DFT results

[transition-state theory on r²SCAN+rVV10 with RPBE's prefactor] isolated Au adatom at the B-type step (triangular microfacet) on Co(0001) (remark: this method missed its lab check on barriers): edge-diffusion jump rate per path along the base of the step at 25 °C = 2e+06 s⁻¹, edge-diffusion jump rate per path along the base of the step at 100 °C = 2.8e+07 s⁻¹, edge-diffusion jump rate per path along the base of the step at 250 °C = 5.8e+08 s⁻¹, edge-diffusion jump rate per path along the base of the step at 400 °C = 3.1e+09 s⁻¹
[transition-state theory on r²SCAN+rVV10] a single In adatom at a B step (with a triangular microfacet) of Cu(111) (remark: this method missed its lab check on barriers): edge-diffusion jump rate per path along the base of the step at 25 °C = 1.2e+08 s⁻¹, edge-diffusion jump rate per path along the base of the step at 100 °C = 8.2e+08 s⁻¹, edge-diffusion jump rate per path along the base of the step at 250 °C = 7.3e+09 s⁻¹, edge-diffusion jump rate per path along the base of the step at 400 °C = 2.4e+10 s⁻¹
[transition-state theory on r²SCAN+rVV10] a single Mn adatom at a B step (with a triangular microfacet) of Mg(0001) (remark: this method missed its lab check on barriers; only a scale, as the barrier is under 3 kT): edge-diffusion jump rate per path along the base of the step at 400 °C = 1e+11 s⁻¹
[transition-state theory on RPBE with r²SCAN+rVV10's prefactor] single Sn adatom at a close-packed step of Au(100) (remark: the same calculation in r2SCAN+rVV10 missed its lab check on barriers): edge-diffusion jump rate per path along the base of the step at 25 °C = 5.5e+06 s⁻¹, edge-diffusion jump rate per path along the base of the step at 100 °C = 7.5e+07 s⁻¹, edge-diffusion jump rate per path along the base of the step at 250 °C = 1.5e+09 s⁻¹, edge-diffusion jump rate per path along the base of the step at 400 °C = 7.8e+09 s⁻¹
[transition-state theory on RPBE] single Fe adatom at a close-packed step of Ni(100) (remark: the same calculation in r2SCAN+rVV10 missed its lab check on barriers): edge-diffusion jump rate per path along the base of the step at 25 °C = 480000 s⁻¹, edge-diffusion jump rate per path along the base of the step at 100 °C = 1.2e+07 s⁻¹, edge-diffusion jump rate per path along the base of the step at 250 °C = 4.7e+08 s⁻¹, edge-diffusion jump rate per path along the base of the step at 400 °C = 3.5e+09 s⁻¹
[transition-state theory on RPBE with r²SCAN+rVV10's prefactor] isolated Co adatom at the A-type step (square microfacet) of Ag(111) (remark: the same calculation in r2SCAN+rVV10 missed its lab check on barriers): edge-diffusion jump rate per path along the base of the step at 25 °C = 4.9e+06 s⁻¹, edge-diffusion jump rate per path along the base of the step at 100 °C = 7.5e+07 s⁻¹, edge-diffusion jump rate per path along the base of the step at 250 °C = 1.7e+09 s⁻¹, edge-diffusion jump rate per path along the base of the step at 400 °C = 9.5e+09 s⁻¹
[transition-state theory on PBEsol] a single Al adatom at an A step (with a square microfacet), with Ti in every second site of its edge, of Al(111) (remark: the same calculation in r2SCAN+rVV10 missed its lab check on barriers; the added element's arrangement is assumed): edge-diffusion jump rate per path along the base of the step at 25 °C = 71 s⁻¹, edge-diffusion jump rate per path along the base of the step at 100 °C = 11000 s⁻¹, edge-diffusion jump rate per path along the base of the step at 250 °C = 3.6e+06 s⁻¹, edge-diffusion jump rate per path along the base of the step at 400 °C = 8.9e+07 s⁻¹
[transition-state theory on r²SCAN+rVV10 with PBEsol's prefactor] isolated Ir adatom at the B-type step (triangular microfacet) on Pt(111) (remark: this method missed its lab check on barriers; functionals disagree on its spin; the slab's magnetism may be an artefact): edge-diffusion jump rate per path along the base of the step at 25 °C = 0.21 s⁻¹, edge-diffusion jump rate per path along the base of the step at 100 °C = 81 s⁻¹, edge-diffusion jump rate per path along the base of the step at 250 °C = 74000 s⁻¹, edge-diffusion jump rate per path along the base of the step at 400 °C = 3.2e+06 s⁻¹
[transition-state theory on r²SCAN+rVV10 with PBEsol's prefactor] isolated Mn adatom at the B-type step (triangular microfacet) on Hf(0001) (remark: this method missed its lab check on barriers; functionals disagree on its spin; the slab's magnetism may be an artefact): edge-diffusion jump rate per path along the base of the step at 25 °C = 1.1e+08 s⁻¹, edge-diffusion jump rate per path along the base of the step at 100 °C = 8.7e+08 s⁻¹, edge-diffusion jump rate per path along the base of the step at 250 °C = 9e+09 s⁻¹, edge-diffusion jump rate per path along the base of the step at 400 °C = 3.3e+10 s⁻¹
[transition-state theory on PBEsol] a single Fe adatom at an A step (with a square microfacet) of Rh(111) (remark: the same calculation in r2SCAN+rVV10 missed its lab check on barriers): edge-diffusion jump rate per path along the base of the step at 25 °C = 94 s⁻¹, edge-diffusion jump rate per path along the base of the step at 100 °C = 14000 s⁻¹, edge-diffusion jump rate per path along the base of the step at 250 °C = 4.1e+06 s⁻¹, edge-diffusion jump rate per path along the base of the step at 400 °C = 9.6e+07 s⁻¹
[transition-state theory on PBEsol] isolated Co adatom at the A-type step (square microfacet) of Ru(0001) (remark: the same calculation in r2SCAN+rVV10 missed its lab check on barriers): edge-diffusion jump rate per path along the base of the step at 25 °C = 0.0019 s⁻¹, edge-diffusion jump rate per path along the base of the step at 100 °C = 2.6 s⁻¹, edge-diffusion jump rate per path along the base of the step at 250 °C = 9700 s⁻¹, edge-diffusion jump rate per path along the base of the step at 400 °C = 930000 s⁻¹